{"compound": "In-Ga-Zn oxide (amorphous, 1:1:2 metal atomic ratio)", "system": "O atom (bonded to 2 In and 1 Ga; 3.57 Å from the defect) at an O vacancy (charge +2; the missing O was bonded to 2 In and 2 Zn; nearest metals Zn at 1.8 Å, In at 2.3 Å, In at 2.3 Å, Zn at 2.8 Å and Ga at 3.3 Å)", "method": "r2SCAN", "remark": "not checked against measurements; a learned potential made the glass; without the cell's charged background, about 0.2 eV higher per unit of positive charge; with the core hole its sign may differ", "O 1s binding energy shift without final-state effects, relative to the O average in the defect-free film [eV]": 0.37, "O 1s binding energy shift in the initial-state approximation, relative to the same atom without the defect [eV]": 0.20}
{"compound": "In-Ga-Zn oxide (amorphous, 3:1:1 metal atomic ratio)", "system": "O atom (bonded to 3 In and 1 Ga; 2.68 Å from the defect) at an O vacancy (charge +2; the missing O was bonded to 2 In and 1 Ga; nearest metals Ga at 1.7 Å, In at 2.1 Å, In at 2.3 Å, In at 3.2 Å and Ga at 3.3 Å)", "method": "r2SCAN", "remark": "not checked against measurements; a learned potential made the glass; without the cell's charged background, about 0.2 eV higher per unit of positive charge; with the core hole its sign may differ", "O 1s binding energy shift without final-state effects, relative to the O average in the defect-free film [eV]": 0.59, "O 1s binding energy shift in the initial-state approximation, relative to the same atom without the defect [eV]": 0.33}
{"compound": "amorphous GaZnO_x (Ga/Zn = 1/5)", "system": "O atom (bonded to 1 Ga and 3 Zn; 3.34 Å from the defect) at interstitial H (charge -1; as H on metal; nearest metals Zn at 1.7 Å, Zn at 1.8 Å, Zn at 2.9 Å, Zn at 3.0 Å and Ga at 3.1 Å)", "method": "r2SCAN", "remark": "not checked against measurements; a learned potential made the glass; usually not the lowest form at this charge; without the cell's charged background, about 0.2 eV higher per unit of positive charge; with the core hole its sign may differ", "O 1s binding energy shift without final-state effects, relative to the O average in the defect-free film [eV]": 0.59, "O 1s binding energy shift in the initial-state approximation, relative to the same atom without the defect [eV]": 0.15}
{"compound": "amorphous InZnO_x (In/Zn = 1/2)", "system": "O atom (bonded to 3 In and 1 Zn; 3.58 Å from the defect) at interstitial H (charge -1; as H on metal; nearest metals Zn at 1.9 Å, In at 1.9 Å, Zn at 1.9 Å, Zn at 3.2 Å and Zn at 3.2 Å)", "method": "r2SCAN", "remark": "not checked against measurements; a learned potential made the glass; usually not the lowest form at this charge; includes a lasting rearrangement of the glass; without the cell's charged background, about 0.2 eV higher per unit of positive charge; with the core hole its sign may differ", "O 1s binding energy shift without final-state effects, relative to the O average in the defect-free film [eV]": 0.30, "O 1s binding energy shift in the initial-state approximation, relative to the same atom without the defect [eV]": -0.01}
{"compound": "amorphous GaZnO_x (Ga/Zn = 1/2)", "system": "O atom (bonded to 2 Ga and 1 Zn; 2.83 Å from the defect) at an O vacancy holding two H (charge 0; as two H on metals; the missing O was bonded to 1 Ga and 3 Zn; nearest metals Zn at 2.0 Å, Ga at 2.2 Å, Zn at 2.3 Å, Zn at 2.3 Å and Ga at 3.3 Å)", "method": "r2SCAN", "remark": "not checked against measurements; a learned potential made the glass; with the core hole its sign may differ", "O 1s binding energy shift without final-state effects, relative to the O average in the defect-free film [eV]": 0.02, "O 1s binding energy shift in the initial-state approximation, relative to the same atom without the defect [eV]": 0.23}
{"compound": "amorphous In-Ga-Zn oxide (In:Ga:Zn = 10:1:1)", "system": "O atom (bonded to 3 In; to 4 In without the defect; 3.69 Å from the defect) at an O vacancy (charge +2; the missing O was bonded to 3 In and 1 Zn; nearest metals In at 2.0 Å, Zn at 2.2 Å, In at 2.2 Å, In at 2.9 Å and Zn at 3.1 Å)", "method": "r2SCAN", "remark": "not checked against measurements; a learned potential made the glass; includes a lasting rearrangement of the glass; without the cell's charged background, about 0.2 eV higher per unit of positive charge; with the core hole its sign may differ", "O 1s binding energy shift without final-state effects, relative to the O average in the defect-free film [eV]": 0.04, "O 1s binding energy shift in the initial-state approximation, relative to the same atom without the defect [eV]": -0.47}
{"compound": "amorphous InZnO_x (In/Zn = 1/1)", "system": "O atom (bonded to 2 In and 2 Zn; 3.79 Å from the defect) at an O vacancy with one H 3.4 Å away (charge -1; as H on metal; the missing O was bonded to 3 In and 1 Zn; the metals nearest to the vacant site are Zn at 1.6 Å, In at 1.9 Å, In at 1.9 Å, In at 2.8 Å and In at 3.4 Å)", "method": "r2SCAN", "remark": "not checked against measurements; a learned potential made the glass; it may ionize in a larger cell; metals trap two of the electrons, and in HSE06 such forms are almost never as stable as charge +1; without the cell's charged background, about 0.2 eV higher per unit of positive charge; with the core hole its sign may differ", "O 1s binding energy shift without final-state effects, relative to the O average in the defect-free film [eV]": -0.39, "O 1s binding energy shift in the initial-state approximation, relative to the same atom without the defect [eV]": 0.01}
{"compound": "amorphous In-Ga-Zn oxide (In:Ga:Zn = 2:3:1)", "system": "O atom (bonded to 2 In, 1 Ga and 1 Zn; 3.36 Å from the defect) at interstitial H (charge -1; as a hydroxyl; nearest metals In at 2.6 Å, Ga at 2.6 Å, In at 2.7 Å, Ga at 2.8 Å and In at 2.8 Å)", "method": "r2SCAN", "remark": "not checked against measurements; a learned potential made the glass; metals trap two of the electrons, and in HSE06 such forms are almost never as stable as charge +1; includes a lasting rearrangement of the glass; without the cell's charged background, about 0.2 eV higher per unit of positive charge; with the core hole its sign may differ", "O 1s binding energy shift without final-state effects, relative to the O average in the defect-free film [eV]": -0.01, "O 1s binding energy shift in the initial-state approximation, relative to the same atom without the defect [eV]": -0.18}
{"compound": "amorphous In-Zn oxide (In:Zn = 1:5)", "system": "O atom (bonded to 1 In and 3 Zn; to 1 In and 4 Zn without the defect; 2.29 Å from the defect) at an O vacancy (charge +2; the missing O was bonded to 4 Zn; nearest metals Zn at 1.9 Å, Zn at 1.9 Å, Zn at 2.1 Å, Zn at 2.3 Å and Zn at 3.4 Å)", "method": "r2SCAN", "remark": "not checked against measurements; a learned potential made the glass; includes a lasting rearrangement of the glass; without the cell's charged background, about 0.2 eV higher per unit of positive charge; with the core hole its sign may differ", "O 1s binding energy shift without final-state effects, relative to the O average in the defect-free film [eV]": -0.44, "O 1s binding energy shift in the initial-state approximation, relative to the same atom without the defect [eV]": 0.24}
{"compound": "In-Ga-Zn oxide (amorphous, 1:3:2 metal atomic ratio)", "system": "O atom (bonded to 2 Ga and 1 Zn; 2.76 Å from the defect) (the lower in shift of 2 such) at an O vacancy (charge 0; the missing O was bonded to 1 In and 2 Ga; nearest metals Ga at 1.6 Å, Ga at 1.8 Å, In at 2.5 Å, Ga at 3.0 Å and Zn at 3.2 Å)", "method": "r2SCAN", "remark": "not checked against measurements; a learned potential made the glass; with the core hole its sign may differ", "O 1s binding energy shift without final-state effects, relative to the O average in the defect-free film [eV]": 0.03, "O 1s binding energy shift in the initial-state approximation, relative to the same atom without the defect [eV]": 0.05}
{"compound": "In-Ga-Zn oxide (amorphous, 4:1:1 metal atomic ratio)", "system": "O atom (bonded to 3 In; 3.10 Å from the defect) at interstitial H (charge +1; as a hydroxyl; nearest metals Ga at 2.6 Å, In at 2.6 Å, In at 2.8 Å, In at 3.0 Å and In at 3.3 Å)", "method": "r2SCAN", "remark": "not checked against measurements; a learned potential made the glass; the structure isn't a minimum in HSE06; includes a lasting rearrangement of the glass; without the cell's charged background, about 0.2 eV higher per unit of positive charge; with the core hole its sign may differ", "O 1s binding energy shift without final-state effects, relative to the O average in the defect-free film [eV]": -0.55, "O 1s binding energy shift in the initial-state approximation, relative to the same atom without the defect [eV]": 0.02}
{"compound": "amorphous GaZnO_x (Ga/Zn = 5/1)", "system": "O atom (bonded to 3 Ga; 3.44 Å from the defect) at interstitial H (charge +1; as a hydroxyl; nearest metals Ga at 2.4 Å, Ga at 2.5 Å, Ga at 2.9 Å, Ga at 3.1 Å and Zn at 3.3 Å)", "method": "r2SCAN", "remark": "not checked against measurements; a learned potential made the glass; without the cell's charged background, about 0.2 eV higher per unit of positive charge; with the core hole its sign may differ", "O 1s binding energy shift without final-state effects, relative to the O average in the defect-free film [eV]": 0.60, "O 1s binding energy shift in the initial-state approximation, relative to the same atom without the defect [eV]": 0.00}
{"compound": "In-Ga-Zn oxide (amorphous, 1:1:4 metal atomic ratio)", "system": "O atom (bonded to 4 Zn; 3.46 Å from the defect) at interstitial H (charge -1; as H on metal; nearest metals Zn at 1.6 Å, Ga at 2.2 Å, Ga at 2.6 Å, Ga at 3.0 Å and Zn at 3.1 Å)", "method": "r2SCAN", "remark": "not checked against measurements; a learned potential made the glass; usually not the lowest form at this charge; includes a lasting rearrangement of the glass; without the cell's charged background, about 0.2 eV higher per unit of positive charge; with the core hole its sign may differ", "O 1s binding energy shift without final-state effects, relative to the O average in the defect-free film [eV]": 0.53, "O 1s binding energy shift in the initial-state approximation, relative to the same atom without the defect [eV]": -0.11}
{"compound": "amorphous InGaO_x (In/Ga = 2/1)", "system": "O atom (bonded to 3 Ga; 2.65 Å from the defect) at an O vacancy holding two H (charge 0; as two H on metals; the missing O was bonded to 2 In and 2 Ga; nearest metals Ga at 2.0 Å, Ga at 2.0 Å, In at 2.6 Å, In at 2.6 Å and Ga at 3.5 Å)", "method": "r2SCAN", "remark": "not checked against measurements; a learned potential made the glass; with the core hole its sign may differ", "O 1s binding energy shift without final-state effects, relative to the O average in the defect-free film [eV]": 0.58, "O 1s binding energy shift in the initial-state approximation, relative to the same atom without the defect [eV]": 0.01}
{"compound": "In-Ga-Zn oxide (amorphous, 3:2:1 metal atomic ratio)", "system": "O atom (bonded to 3 In; to 4 In without the defect; 3.14 Å from the defect) at interstitial H (charge -1; as a hydroxyl; nearest metals Ga at 2.5 Å, Ga at 2.6 Å, Ga at 2.6 Å, In at 2.8 Å and In at 2.8 Å)", "method": "r2SCAN", "remark": "not checked against measurements; a learned potential made the glass; it may ionize in a larger cell; metals trap two of the electrons, and in HSE06 such forms are almost never as stable as charge +1; includes a lasting rearrangement of the glass; without the cell's charged background, about 0.2 eV higher per unit of positive charge; with the core hole its sign may differ", "O 1s binding energy shift without final-state effects, relative to the O average in the defect-free film [eV]": -0.18, "O 1s binding energy shift in the initial-state approximation, relative to the same atom without the defect [eV]": 0.06}
{"compound": "amorphous In-Ga-Zn oxide (In:Ga:Zn = 4:2:3)", "system": "O atom (bonded to 2 In and 1 Zn; 3.48 Å from the defect) at an O vacancy (charge +2; the missing O was bonded to 2 In, 1 Ga and 1 Zn; nearest metals In at 2.1 Å, Zn at 2.3 Å, Ga at 2.5 Å, In at 2.7 Å and In at 3.4 Å)", "method": "r2SCAN", "remark": "not checked against measurements; a learned potential made the glass; without the cell's charged background, about 0.2 eV higher per unit of positive charge; with the core hole its sign may differ", "O 1s binding energy shift without final-state effects, relative to the O average in the defect-free film [eV]": -0.06, "O 1s binding energy shift in the initial-state approximation, relative to the same atom without the defect [eV]": 0.13}